Computed values

When the reaction of adsorbed MoONCl with adsorbed H to produce adsorbed MoON and HCl on the Mo/N-terminated (001) surface of β-Mo2N is calculated with rev-vdW-DF2 (remark: this method missed its lab check; only an estimate, as no saddle converged), the E_act vs. separately adsorbed reactants is 2.54 eV.
When the reaction Ru(dmbd)(CO)3 → C9H9O3Ru* + H* (by C-H scission; Ru(dmbd)(CO)3 = tricarbonyl(2,3-dimethylbutadiene)ruthenium) on bare Pt(111) (1.07 nm² cell, gas at 10 Pa) is calculated with transition-state theory on rev-vdW-DF2//r²SCAN+rVV10 (remark: this method missed its lab check on sticking probabilities; its electronic state is in doubt; with estimated vibrations), the log10 of the backward rate constant (s⁻¹) at 250 °C is 7.3 and the decadic logarithm of the reaction probability per incident molecule at 250 °C is 0.0.
When the decomposition of surface-bound CH2NH to surface-bound CH2 and NH on silicon-terminated tetragonal WSi2(112) is calculated with rev-vdW-DF2 (remark: not checked against measurements; the surface itself rearranges), the reaction energy for separately adsorbed reactants and products is -0.60 eV.
When a C atom (bonded to 3 H and Si; one of 3 alike) of intact adsorbed SiMe3(OMe) on (110) surface of molybdenum with a 2×1 superstructure of oxygen in threefold hollows at half-monolayer coverage (adsorbed at a surface density of 0.89 × 10¹⁴ per cm²) is calculated with r²SCAN on r²SCAN+rVV10 geometries (remark: at best metastable, as a reacted form is lower), the initial-state Bader charge of C (no core hole) is -0.81 e, the final-state Bader charge of C, including the core-hole charge is -1.48 e, the Bader electrons gained by the adsorbate upon core-hole creation (overestimates the charge transfer) is 0.23 and the spread of the C 1s initial-state shifts across like atoms (highest minus lowest) is 0.07 eV.
We ran a collision-limit estimate on CCSD(T)//PBE0-D3(BJ) on the gas-phase reaction Zr(SiCl3)Cl3 → ZrCl3 + SiCl3 (remark: not checked against measurements) and found that its log₁₀ of the upper-bound high-pressure-limit rate coefficient in s⁻¹ at 200 °C is -7.2, its log₁₀ of the upper-bound high-pressure-limit rate coefficient in s⁻¹ at 300 °C is -2.5 and its log₁₀ of the upper-bound high-pressure-limit rate coefficient in s⁻¹ at 400 °C is 0.7.
We ran r2SCAN on N on C's site at the Si core of the Lomer edge dislocation in SiC [F-43m] (Burgers vector 1/2⟨110⟩, line along ⟨110⟩, glide plane (001), core structure: 5/7 ring, one defect per 12.3 Å of line) (remark: this method missed its lab check in Si; the crystal between the cell's cores is strongly sheared) and found that its segregation energy to the dislocation with EF at VBM + 0.34 eV, sign chosen so that positive means attraction is 0.62 eV and its segregation energy to the dislocation with EF at VBM + 1.66 eV, sign chosen so that positive means attraction is 0.62 eV.
When the reaction SiI2* → SiI* + I* on Si-terminated C49-TiSi2(021) (axes a < c < b) is calculated with rev-vdW-DF2 (remark: the saddle has no imaginary mode on a rigid slab), the transition-state Si–I bond length for the bond being broken is 3.16 angstrom, the net Bader charge on the adsorbate in the activated complex is -0.45 e and the zero-point vibrational energy correction to the forward reaction barrier is 0.00 eV.
We ran r²SCAN ΔSCF on r²SCAN+rVV10 geometries on an O atom (in ClMoO2; bonded to Mo, and to Al of the surface) of reacted MoO2Cl2 (split into ClMoO2 (on Al and N) and Cl (on Al)) on bare AlN(10-10) surface (adsorbed at a surface density of 1.08 × 10¹⁴ per cm²) (remark: its lab check passed, but had no case like this; other products may be lower) and found that its EB(O 1s) (adsorbate-free surface E_vac = 0, calibrated to one experimental line) is 535.20 eV.
We ran PBEsol on HSE06 geometries on Y_{Si} in quartz (silicon(IV) oxide) [P3_221] (charge 0, spin 1/2, about C1 symmetry, nucleus: O with 1 Si at 1.67 Å and 1 Y at 2.59 Å, with the most spin) and found that its isotropic ¹⁷O HFCC is -24.1 MHz, its anisotropic ¹⁷O hyperfine coupling constant b (A∥ = a + 2b) is -107 MHz, its ¹⁷O nuclear quadrupole coupling e²Qq/h is -11.6 MHz and its net spin within the atom's Voronoi cell is 0.734 electrons.
We ran r²SCAN+rVV10 on a WS2(bottom)/MoS2(middle)/WS2(top) trilayer in AbA BaB AbA registry (stacking order: bottom → top, anions: uppercase, in-plane lattices: strained to match) (remark: not checked against measurements) and found that its areal density of electrons transferred upward from layer 1 to layer 2 is 0.87 ×10¹² cm⁻² and its areal density of electrons transferred upward from layer 2 to layer 3 is -0.87 ×10¹² cm⁻².
We ran r²SCAN on r²SCAN+rVV10 geometries on the reaction Al-O + CH3OH → Al-OCH3 + H-O of one molecule with one Al-O bond in amorphous Al2O3 (at one 1.81 Å bond picked as typical, with the attacked Al bonded to 4 O, and the leaving O to 4 Al at angles of 105°, 106° and 109° to the bond) (remark: barely checked against measurements; a learned potential made the glass; other bonds change too; probably about 0.2 eV too low, to judge by coupled cluster on molecules; the search is unsure in glasses with a metal; includes the molecule's move from another atom, where it may react more easily; a higher saddle may lie on the way) and found that its activation energy relative to the molecule's lowest-energy state next to the bond is 1.49 eV.
We ran RPBE + Boltzmann transport with electron-phonon scattering on half-Heusler MgCuBi [F-43m] (remark: the same calculation in r2SCAN missed its lab check on Hall coefficients for a constant mean free path; may not be converged) and found that its ordinary RH at 295 K (low-field limit, negative if electron-like) is 0.128 ×10⁻¹⁰ m³/C and its lattice-scattering-limited Hall mobility at 295 K is 0.75 cm²/Vs.
When a free-standing (100) slab of polar orthorhombic (Pca21) HfO2 with 6 cation layers (uncapped clean surfaces, c-axis polar) is calculated with one-shot HSE06 on r²SCAN+rVV10 orbitals and geometries (remark: not checked against measurements; the k-mesh can miss a band edge), the mean IE of the two faces is 8.44 eV, the average electron affinity (EA) of the top and bottom surfaces is 2.90 eV and the calculated energy band gap (counting any surface states) is 5.54 eV.
When charge-compensated Gd-doped tetragonal ZrO2 (P42/nmc) with Gd on 6.25% of cation sites and vacancies on 1.56% of O sites (epitaxial constraint: polar phase (111), biaxial strain 0%, orientation of lowest energy for this phase, 1 SQS, Zr30Gd2O63) is calculated with r2SCAN (remark: the same calculation in r2SCAN+rVV10 missed its lab check), the mean static dielectric constant at fixed strain is 46.0, the zero-frequency out-of-plane permittivity, strain-clamped, with the fourfold axis roughly 55° from the film normal is 43.2, the minimum principal value of the static relative permittivity tensor at fixed strain is 20.7, the intermediate principal static κ at fixed strain is 56.1 and the maximum principal static dielectric constant, strain-clamped is 61.2.
We ran HSE06 on P21/c monoclinic HfO2 with cation-site Y (6.25%) and anion-site F (3.12%) (zero external stress, random alloy modelled by one Hf30Y2O62F2 SQS) (remark: not checked against measurements) and found that its ε∞ (mean) is 4.18.
When an O atom (bonded to 3 In; 2.64 Å from the defect) at an O vacancy holding one H (charge +1; as H on metal; the missing O was bonded to 1 In and 2 Ga; nearest metals Ga at 1.8 Å, In at 2.3 Å, Ga at 2.7 Å, In at 3.6 Å and In at 3.6 Å) in non-crystalline In–Ga–Zn oxide with [In]:[Ga]:[Zn] = 4:1:1 is calculated with HSE06 on r²SCAN geometries (remark: such values missed their lab check; a learned potential made the glass), the ¹⁷O QCC (C_Q) is 5.64 MHz.
When Re on Zr's site in ZrO2 [Pca21] is calculated with HSE06, the zero-phonon transition energy for hole capture by the q = 0 defect is 2.96 eV, the reorganization energy for hole capture by the q = 0 defect is 1.22 eV, the average phonon energy ⟨ħω⟩ for hole trapping at a defect of charge 0 is 68 meV, the lower limit of the Huang-Rhys parameter for hole capture at q = 0 is 18.0, the classical barrier for nonradiative hole capture in charge state 0 is 0.62 eV and the Eem (radiative h⁺ capture, initial charge 0) is 1.74 eV.
When a (10-11) slab of Al5 W1 [P6_322] (outer planes as cut: Al/Al/Al/Al at depths of 0.0/0.3/0.7/1.0 Å) is calculated with RPBE//rev-vdW-DF2 (remark: not checked against measurements), the vacuum work function is 4.13 eV.
We ran r²SCAN+rVV10 on free-standing wz-GaN(0001) (bulk space group P6_3mc, thickness of 4 cation layers) (bare, faces named by its polarization as cut) (remark: not checked against measurements; the film left that phase as it relaxed, and what it became depends on the search) and found that its avg. N bond length (N CN = 3, positive polar face) is 1.84 angstrom and its average Bader charge on N atoms bonded to 3 cations at the positively polarized surface is -1.63 e.
We ran LAK ΔSCF on r²SCAN geometries on a hydroxyl's O at interstitial H (charge -1; with two electrons trapped on metals) in amorphous In-Zn-O with In:Zn = 1:2 (remark: a learned potential made the glass; most sites may ionize in a larger cell; some sites include a lasting rearrangement of the glass; most sites are probably less stable than at charge +1) and found that its 1σ spread of the O 1s core-level binding-energy shift over 8 sites is 0.57 eV.
We ran optB88-vdW//rev-vdW-DF2 on IrF3 (iridium(III) fluoride) [R-3c] (remark: not checked against measurements) and found that its enthalpy of formation at 298 K from solid Ir and F2 gas at 1 bar (harmonic approximation) is -1.434 eV per atom.
We ran r²SCAN+rVV10 on a top Ti atom (originally bonded to 5 O) carrying 2 hfac (the surface has 2 H on its O atoms) on clean (110) facet of rutile-structured TiO2 (surface unit cell of 1.15 nm²) (remark: a state may be metastable; sensitive to the slab's thickness) and found that its atoms-in-molecules (AIM) Bader charge of Ti is 2.38 e, its summed ligand Bader charge is -1.43 e, its outward displacement of the Ti atom is 0.91 angstrom, its smallest bond length linking the titanium atom to the surface is 1.93 angstrom and its number of remaining Ti–surface bonds is 4.
We ran ωB97M-V//r²SCAN+rVV10 on PH3 adsorbed on dimerized Si(100)-(2×1) surface saturated with one H atom per dimer atom (1.18 nm² surface unit cell) (remark: not checked against measurements) and found that its energy change on adsorption of the intact molecule (negative if bound) is -0.28 eV.
We ran HSE06 on r²SCAN geometries on an In atom (bonded to 7 O; to 6 O without the defect; 3.64 Å from the defect) at an O vacancy holding one H (charge +1; as H on metal; the missing O was bonded to 2 Ga and 1 Zn; nearest metals Ga at 1.7 Å, Zn at 1.8 Å, Ga at 2.1 Å, Zn at 3.6 Å and In at 3.6 Å) in amorphous InGaZnO4 (cooled at 3 K/ps) (remark: such values missed their lab check, which had only other elements; a learned potential made the glass; includes a lasting rearrangement of the glass) and found that its ¹¹⁵In nuclear quadrupole coupling constant (C_Q) is -84 MHz.